## triclinic Mn3Fe2Nb(PO4)6 (P1)
r2SCAN+U results
electron density of states mass: 2.1 m_e
effective density of conduction states at 300 K: 7.4e+19 per cm³
distance to the next conduction band of its spin: 0.36 eV
hole density of states mass: 20 m_e
effective density of valence states at 300 K: 2.2e+21 per cm³
distance to the next valence band of its spin: 0.35 eV

## MgScAlS4 (Imma)
r2SCAN meta-GGA results
electron density of states mass: 0.46 m_e
effective density of conduction states at 300 K: 7.8e+18 per cm³
distance to the next conduction band: 0.93 eV
hole mass: 1.1 m_e
hole density of states mass: 2.5 m_e
effective density of valence states at 300 K: 9.9e+19 per cm³

## triclinic C8H15FN6O4S (P-1)
r2SCAN+rVV10 results
electron density of states mass: 7.0 m_e
effective density of conduction states at 300 K: 4.6e+20 per cm³
distance to the next conduction band: 0.25 eV
hole mass: 13 m_e
hole density of states mass: 11 m_e
effective density of valence states at 300 K: 9.3e+20 per cm³

## monoclinic RbKAs2O6 (C2/c)
r2SCAN meta-GGA results
electron density of states mass: 0.57 m_e
effective density of conduction states at 300 K: 1.1e+19 per cm³
distance to the next conduction band: 0.96 eV
hole mass: 9.0 m_e
hole density of states mass: 9.5 m_e
effective density of valence states at 300 K: 7.4e+20 per cm³

## trigonal Tl3Zn2NiF9 (P-3m1)
r2SCAN+U results
electron density of states mass: 2.8 m_e
effective density of conduction states at 300 K: 1.2e+20 per cm³
distance to the next conduction band of its spin: 0.18 eV
hole mass: 1.9 m_e
hole density of states mass: 5.9 m_e
effective density of valence states at 300 K: 3.6e+20 per cm³

## monoclinic Na2Mn2(C2O4)3·2H2O (P2_1/c)
r2SCAN+U+rVV10 results
electron density of states mass: 19 m_e
effective density of conduction states at 300 K: 2.1e+21 per cm³
distance to the next conduction band of its spin: 0.00 eV
hole density of states mass: 20 m_e
effective density of valence states at 300 K: 2.3e+21 per cm³
distance to the next valence band of its spin: 0.00 eV

## monoclinic RbBiCr4O14 (P2_1/c)
r2SCAN meta-GGA results
electron density of states mass: 9.7 m_e
effective density of conduction states at 300 K: 7.6e+20 per cm³
distance to the next conduction band: 0.00 eV
hole mass: 12 m_e
hole density of states mass: 9.4 m_e
effective density of valence states at 300 K: 7.3e+20 per cm³

## monoclinic Dy2Hf2Mo7O28 (C2/c)
r2SCAN meta-GGA results
electron density of states mass: 7.2 m_e
effective density of conduction states at 300 K: 4.8e+20 per cm³
distance to the next conduction band: 0.00 eV
hole mass: 15 m_e
hole density of states mass: 9.6 m_e
effective density of valence states at 300 K: 7.4e+20 per cm³

## C12H8F2N2 (P21/c)
r2SCAN+rVV10 results
electron density of states mass: 7.6 m_e
effective density of conduction states at 300 K: 5.3e+20 per cm³
distance to the next conduction band: 0.00 eV
hole mass: 5.6 m_e
hole density of states mass: 12 m_e
effective density of valence states at 300 K: 1e+21 per cm³

## tetragonal ZnIn2SnP4 (I-42m)
r2SCAN meta-GGA results
electron density of states mass: 0.093 m_e
effective density of conduction states at 300 K: 7.1e+17 per cm³
distance to the next conduction band: 0.68 eV
hole mass: 0.44 m_e
hole density of states mass: 1.1 m_e
effective density of valence states at 300 K: 3e+19 per cm³

## tetragonal Ag4TiSe4 (I-42m)
r2SCAN+rVV10 results
electron density of states mass: 1.9 m_e
effective density of conduction states at 300 K: 6.4e+19 per cm³
distance to the next conduction band: 0.27 eV
hole mass: 1.4 m_e
hole density of states mass: 3.7 m_e
effective density of valence states at 300 K: 1.8e+20 per cm³

## triclinic C18H14BrNO2S (P-1)
r2SCAN+rVV10 results
electron density of states mass: 11 m_e
effective density of conduction states at 300 K: 8.8e+20 per cm³
distance to the next conduction band: 0.00 eV
hole mass: 26 m_e
hole density of states mass: 14 m_e
effective density of valence states at 300 K: 1.4e+21 per cm³

## rhombohedral CsRbAuCl (R3m)
r2SCAN+rVV10 results
electron density of states mass: 0.45 m_e
effective density of conduction states at 300 K: 7.7e+18 per cm³
distance to the next conduction band: 2.41 eV
hole mass: 3.4 m_e
hole density of states mass: 9.2 m_e
effective density of valence states at 300 K: 7e+20 per cm³

## orthorhombic Cs2S5 (dicesium pentasulfide) (P2_12_12_1)
r2SCAN+rVV10 results
electron density of states mass: 2.2 m_e
effective density of conduction states at 300 K: 8.1e+19 per cm³
distance to the next conduction band: 0.00 eV
hole mass: 6.7 m_e
hole density of states mass: 6.1 m_e
effective density of valence states at 300 K: 3.8e+20 per cm³

## triclinic C8H5F3N2O (P-1)
r2SCAN+rVV10 results
electron density of states mass: 11 m_e
effective density of conduction states at 300 K: 8.7e+20 per cm³
distance to the next conduction band: 0.01 eV
hole mass: 3.5 m_e
hole density of states mass: 3.3 m_e
effective density of valence states at 300 K: 1.5e+20 per cm³

## monoclinic RbAgFeBr5 (C2/c)
r2SCAN+U+rVV10 results
electron density of states mass: 11 m_e
effective density of conduction states at 300 K: 8.7e+20 per cm³
distance to the next conduction band of its spin: 0.00 eV
hole mass: 2.8 m_e
hole density of states mass: 4.6 m_e
effective density of valence states at 300 K: 2.5e+20 per cm³